Simulation summary

Ca1 P1 (space group P6̄m2, No. 187) | DFT (PBEsol) | lowest zone-centre optic mode frequency (negative when imaginary) 183.9 cm-1 | mean phonon thermal conductivity κph at a temperature of 300 K 7.518 W m⁻¹ K⁻¹ | lattice thermal conductivity κ⊥ (normal to c) at 300 K 8.126 W m⁻¹ K⁻¹ | lattice thermal conductivity parallel to c (300 K) 6.303 W m⁻¹ K⁻¹ | average lattice thermal conductivity of the isotopically pure crystal at 300 K 7.647 W m⁻¹ K⁻¹
SnTe (space group Pnma), at 1 GPa | rVV10 | lowest zone-centre optic mode frequency (negative when imaginary) 16.95 cm-1
La1 Rb1 S2 (space group P3̄m1, No. 164) | DFT (PBEsol) | lowest zone-centre optic mode frequency (negative when imaginary) 48.97 cm-1 | mean phonon thermal conductivity κph at a temperature of 300 K 2.732 W m⁻¹ K⁻¹ | lattice thermal conductivity κ⊥ (normal to c) at 300 K 3.276 W m⁻¹ K⁻¹ | lattice thermal conductivity parallel to c (300 K) 1.644 W m⁻¹ K⁻¹ | average lattice thermal conductivity of the isotopically pure crystal at 300 K 2.744 W m⁻¹ K⁻¹
Bi2 O1 Se2 (space group C2/m, No. 12) | rVV10 | lowest zone-centre optic mode frequency (negative when imaginary) 34.95 cm-1
Co1 Mn1 (space group Pmma, No. 51), at 8 GPa | SOGGA | lowest zone-centre optic mode frequency (negative when imaginary) 169.0 cm-1
C1 Ge3 Pb2 Ta2 (space group Pmm2, No. 25) | hybrid DFT (HSE06) | lowest zone-centre optic mode frequency (negative when imaginary) -108.7 cm-1
Hf1 Te2 (space group P3̄m1, No. 164), at 1 GPa | DFT (LDA) | lowest zone-centre optic mode frequency (negative when imaginary) 107.8 cm-1
ordered PbS₀.₂₅Se₀.₂₅Te₀.₅ (space group R3̄m, No. 166) | PET-MAD-S 1.6 (machine-learned potential) | lowest zone-centre optic mode frequency (negative when imaginary) 31.93 cm-1
Au2 C1 (space group P6₃/mmc, No. 194) | hybrid DFT (HSE06) | lowest zone-centre optic mode frequency (negative when imaginary) -37.06 cm-1
Ag2 Au1 Ca3 Pt3 Sr3 (space group C2, No. 5), +1.2% biaxial strain in the (100) plane | PET-OMat-S (machine-learned potential) | lowest zone-centre optic mode frequency (negative when imaginary) 48.18 cm-1
Ir1 Ti1 (space group Cmmm, No. 65), -1.5% biaxial strain in the (001) plane | DFT (PBEsol) | lowest zone-centre optic mode frequency (negative when imaginary) 105.8 cm-1
β-V₂O₅ (space group P2₁/m, No. 11), +2.4% uniaxial strain along [100], other dimensions held | PET-MAD-S 1.6+D3(BJ) (machine-learned potential) | lowest zone-centre optic mode frequency (negative when imaginary) 89.17 cm-1
Ba2 O5 Rb1 Ta1 (space group Immm, No. 71) | DFT (PBEsol) | lowest zone-centre optic mode frequency (negative when imaginary) 51.34 cm-1 | average ε∞ 4.214 | directionally averaged long-wavelength refractive index 2.053
Ge1 Li1 Na1 Se4 Zn1 (space group Pc, No. 7) | DFT (PBEsol) | lowest zone-centre optic mode frequency (negative when imaginary) 34.20 cm-1 | average ε∞ 5.772 | directionally averaged long-wavelength refractive index 2.402
As3 In7 N3 Sb1 (space group Imm2, No. 44), -1.6% uniaxial strain along [001] | DFT (r2SCAN) | lowest zone-centre optic mode frequency (negative when imaginary) 27.34 cm-1
Be1 Li2 Sn1 Te4 (space group I4̄, No. 82) | MACE-MPA-0 (machine-learned potential) | lowest zone-centre optic mode frequency (negative when imaginary) 55.06 cm-1
A15 Zr3Au (space group Pm-3n) | hybrid DFT (HSE06) | lowest zone-centre optic mode frequency (negative when imaginary) 91.28 cm-1
Co4 Ni1 (space group Immm, No. 71) | DFT (r2SCAN) | lowest zone-centre optic mode frequency (negative when imaginary) 122.2 cm-1
MgBe5S2Te4 (space group P3m1), -3% uniaxial strain along [0001] | DFT (r2SCAN) | lowest zone-centre optic mode frequency (negative when imaginary) 29.19 cm-1
Cl1 O4 Rb1 (space group I4̄2m, No. 121) | DFT (PBEsol) | lowest zone-centre optic mode frequency (negative when imaginary) 37.89 cm-1
Pd1 Zn2 (space group P3̄m1, No. 164) | hybrid DFT (HSE06) | lowest zone-centre optic mode frequency (negative when imaginary) 93.48 cm-1
Cs2Li2SeTe (space group P4mm) | DFT (r2SCAN) | lowest zone-centre optic mode frequency (negative when imaginary) 49.51 cm-1 | average ε∞ 4.178 | directionally averaged long-wavelength refractive index 2.044 | signed birefringence (nε − nω) -0.073
Co4 Ga3 Mn1 (space group R3̄m, No. 166), -3.6% biaxial strain in the (0001) plane, other dimensions held | DFT (PBEsol) | lowest zone-centre optic mode frequency (negative when imaginary) 154.8 cm-1
Cu1 Ga1 Se2 (space group P4₂/m, No. 84) | PET-OMAD-S (machine-learned potential) | lowest zone-centre optic mode frequency (negative when imaginary) 53.24 cm-1